DFT results

SnMnBiO₆(110) slab in P4₂nm, O termination above O, O and Bi₂Mn₂Sn₂O₆, from the bulk band edges / r2SCAN / E_vac − E_VBM: 6.26 eV
thorianite (thoria), (111) slab, O termination above Th, from the bulk band edges / r2SCAN / E_vac − E_VBM: 6.30 eV
hexagonal delafossite copper scandium oxide(213̄0) slab, CuO₂ termination above 2 Sc, from the bulk band edges / HSE06 / E_vac − E_VBM: 5.13 eV
Y3AsO6 in Cmc21, (110) surface, ending in Y over O, from the bulk band edges / HSE06 / E_vac − E_VBM: 5.60 eV
bixbyite gadolinia(110) slab, Gd₄O₆ termination above GdO₂, from the bulk band edges / r2SCAN / E_vac − E_VBM: 4.73 eV
boron nitride(010) slab in Fmm2, BN termination above BN, from the bulk band edges / HSE06 / E_vac − E_VBM: 6.37 eV
In₂SeS₂(100) slab in I4₁md, a half layer of S termination above In, from the bulk band edges / r2SCAN+rVV10 / E_vac − E_VBM: 6.09 eV
RbSb₂PO₁₂S₂(010) slab in P1̄, a half layer of O termination above a half layer of O and OS, from the bulk band edges / r2SCAN / E_vac − E_VBM: 7.78 eV
zirconium monosulfide(103) slab in I4₁md, Zr termination above ZrS, from the bulk band edges / HSE06 / E_vac − E_VBM: 3.81 eV
PtZnF₆(112̄6) slab in R3̄, 2 F (out of 3 F) termination above F (out of 3 F) and ZnPt, from the bulk band edges / r2SCAN / E_vac − E_VBM: 9.31 eV
SnBeAsP(010) slab in Cc, As termination above Sn, from the bulk band edges / HSE06 / E_vac − E_VBM: 5.32 eV
Ba2Bi2O2S3 in C2/m, (001) surface, ending in half a plane of S over Bi, from the bulk band edges / r2SCAN+rVV10 / E_vac − E_VBM: 5.25 eV
ScMoF6 in Fm-3m, (110) surface, ending in half a plane of F over ScMoF2, from the bulk band edges / r2SCAN+U / E_vac − E_VBM: 8.12 eV
Na2SO4·8H2O in P-1, (111) surface, ending in half a plane of O2H2 over NaH2, from the bulk band edges / HSE06 / E_vac − E_VBM: 8.23 eV
SnFe₂Cu₆S₈(111) slab in P4̄m2, Cu₂FeSnS₄ termination above Cu₄FeS₄, from the bulk band edges / HSE06 / E_vac − E_VBM: 5.74 eV
SrB2O4 in Pbcn, (010) surface, ending in 2 O over 2 B, from the bulk band edges / r2SCAN / E_vac − E_VBM: 6.83 eV
BaSn3O4 in P-62c, (21-30) surface, ending in Sn (out of Sn2O2) over Sn and BaO, from the bulk band edges / r2SCAN / E_vac − E_VBM: 4.38 eV
bismuth metasilicate(110) slab in Cmc2₁, Bi termination above O, from the bulk band edges / HSE06 / E_vac − E_VBM: 5.53 eV
InAlP2 in P-4m2, (100) surface, ending in AlP over InP, from the bulk band edges / HSE06 / E_vac − E_VBM: 5.92 eV
MgCu₂SiS₄(120) slab in Pmn2₁, CuS termination above Mg, S and S, from the bulk band edges / r2SCAN / E_vac − E_VBM: 5.05 eV
Ba3TaAs3O in Pnma, (010) surface, ending in Ba over As, from the bulk band edges / HSE06 / E_vac − E_VBM: 3.49 eV
ZnSnSbP in Cc, (110) surface, ending in half a plane of Sb over Zn, from the bulk band edges / r2SCAN+rVV10 / E_vac − E_VBM: 4.60 eV
La3AuSiS7 in P63, (10-10) surface, ending in half a plane of Au over S, from the bulk band edges / HSE06 / E_vac − E_VBM: 5.79 eV
SmSF in P4/nmm, (001) surface, ending in S over Sm, from the bulk band edges / HSE06 (remark: 4f levels left out) / E_vac − E_VBM: 7.11 eV
As₂SeS₂(110) slab in P2₁/c, a half layer of S termination above As, a half layer of S, As, S, As, a half layer of S and Se, from the bulk band edges / HSE06 / E_vac − E_VBM: 6.03 eV
GeAs₂O₇(010) slab in P1̄, a half layer of Ge termination above O, from the bulk band edges / r2SCAN / E_vac − E_VBM: 9.05 eV
bismuth platinate(111) slab in Fd3̄m, 3 O termination above O, from the bulk band edges / HSE06 / E_vac − E_VBM: 6.74 eV
IrF5 in C2/c, (510) surface, ending in F over half a plane of F, half a plane of F, F, 2 Ir and 4 F, from the bulk band edges / r2SCAN+rVV10 / E_vac − E_VBM: 8.66 eV
BiKP₂S₇(110) slab in P2₁/c, S termination above S, from the bulk band edges / r2SCAN+rVV10 / E_vac − E_VBM: 6.23 eV
Zn₂CdMgS₄(001) slab in I4̄2m, a half layer of Zn termination above 2 S, from the bulk band edges / r2SCAN / E_vac − E_VBM: 6.19 eV
BeCdO₂(102) slab in I4̄2d, O termination above Cd₂Be₂O₂, from the bulk band edges / HSE06 / E_vac − E_VBM: 6.99 eV
Mg₂SrAs₂(101̄2) slab in P3̄m1, a half layer of Sr termination above Mg, from the bulk band edges / HSE06 / E_vac − E_VBM: 3.65 eV